First-principles data

Crystal; Symmetry; System; Method; Remark; Result; experiment
hexagonal Mn4FeP3; No. 182; spin-restricted; PBE; -; "density 7.08 g/cm3; cohesive energy 4.29 eV per atom; density of states at the Fermi level 0.71 per eV per atom"; -
cubic Rb2NbBr6Cl; No. 227; -; r2SCAN; -; V/N 36.5 Å3/atom; -
half-Heusler ZrCoSb; F-43m; -; r2SCAN+rVV10; -; "density 8.17 g/cm3; formation energy with respect to competing phases -219 meV atom⁻¹; cohesive energy 5.37 eV per atom"; -
orthorhombic Na2Co2O5; No. 37; -; r2SCAN+U; -; calculated Eg 1.73 eV; -
orthorhombic SrPd5As3; No. 63; -; r2SCAN; -; magnetization M 0.00 Bohr magnetons per atom; -
cubic Li4VF7; No. 216; -; r2SCAN+U; the magnetic order is undecided; "largest atomic magnetic moment 1.56 μ_B; net magnetization 0.16 T; E(lowest non-FM order) − E(FM) 0.0 meV per magnetic atom"; -
cubic ZrCuSn; No. 216; -; PBE; -; formation energy from the elements -0.30 eV per atom; -
trigonal Ba3HgTa2O9; No. 164; -; an optimally tuned hybrid (PBE-based, with a spin-orbit correction); -; offset of the lowest direct gap above the band gap, calculated with the optimally tuned hybrid 0.12 eV; -
orthorhombic BiHfTaO6; No. 33; -; r2SCAN; -; "density 9.29 g/cm3; formation energy with respect to competing phases 33 meV atom⁻¹; cohesive energy 6.59 eV per atom"; -
NaBS2O8; P-4; -; r2SCAN; -; formation energy from the elements -1.70 eV per atom; -
half-Heusler GdNiSb; -; -; r2SCAN; -; "shear modulus 57 GPa; elastic modulus 143 GPa"; -
rhombohedral LiCoFe4O8; No. 160; -; r2SCAN+U; -; "density 4.82 g/cm3; formation energy with respect to competing phases 46 meV atom⁻¹"; -
tetragonal K2GaAlTe4; No. 82; -; r2SCAN; -; magnetization M 0.00 Bohr magnetons per atom; -
orthorhombic Rb2CoO3; No. 63; -; r2SCAN+U; -; V/N 16.6 Å3/atom; -
orthorhombic CoCrO4; No. 63; -; r2SCAN+rVV10; -; "largest atomic magnetic moment 2.47 μ_B; net magnetization 0.00 T; E(lowest non-FM order) − E(FM) -10 meV per magnetic atom"; -
rhombohedral ZrW4C5; No. 166; -; PBE; -; magnetization M 0.00 Bohr magnetons per atom; -
Ca4Mn3O7; R-3m; -; r2SCAN+U; -; magnetization M 0.00 Bohr magnetons per atom; -
beta-Ca3Al2N4; -; -; r2SCAN; -; "shear modulus 76 GPa; elastic modulus 188 GPa"; -
cubic Ag3Al; No. 221; -; r2SCAN; -; "shear modulus 24 GPa; elastic modulus 67 GPa"; -
trigonal Ba3P14; No. 164; -; HSE06; -; calculated Eg (direct) 1.76 eV; -
LiMnFe2O4; P1; element: Fe; PBEsol+U+V (U and V by linear response); -; PBEsol+U+V band gap 2.20 eV; -
monoclinic TaNi2Te3; No. 11; -; PBEsol+DMFT at 600 K with a fixed double counting, paramagnetic; -; "gap in the paramagnetic DMFT spectral function 0.0 eV; ratio of the DMFT effective mass to the band mass 1.3; electronic specific heat coefficient γ per formula unit from dynamical mean-field theory 6.7 mJ/(mol K²); maximum instantaneous local moment along a single axis (DMFT) 0.99 μ_B; maximum persistent local magnetic moment along one axis in the paramagnetic state (DMFT) 0.1 μ_B"; -
orthorhombic InSbSe3; No. 62; -; r2SCAN+rVV10; -; "density 5.80 g/cm3; formation energy with respect to competing phases -10 meV atom⁻¹; cohesive energy 3.20 eV per atom"; InSbSe3 (α, orthorhombic): density = 6.07 g/cm³
rhombohedral Li9Si2; No. 166; -; PBE; -; magnetization M 0.00 Bohr magnetons per atom; -
BiTiRuO6; P312; -; r2SCAN; -; "largest atomic magnetic moment 1.54 μ_B; net magnetization 0.00 T; E(lowest non-FM order) − E(FM) -36 meV per magnetic atom"; -
rhombohedral BaCd(CO3)2; No. 167; -; HSE06; -; "calculated Eg (direct) 5.60 eV; density 4.39 g/cm3; formation energy with respect to competing phases 21 meV atom⁻¹"; -
hexagonal EuNi2; No. 194; -; r2SCAN; -; formation energy from the elements -0.12 eV per atom; -
orthorhombic LiCaIr; No. 62; -; r2SCAN; -; V/N 18.9 Å3/atom; -
rhombohedral CsNaO; No. 166; -; r2SCAN+rVV10; -; formation energy from the elements -1.27 eV per atom; -
tetragonal EuRh2Be2; No. 139; -; r2SCAN; -; V/N 16.2 Å3/atom; -
cubic InCl; No. 225; -; HSE06; -; calculated Eg 1.85 eV; -
Cs3Co2Fe2O8; P-4; -; r2SCAN+rVV10; -; calculated Eg (direct) 0.18 eV; -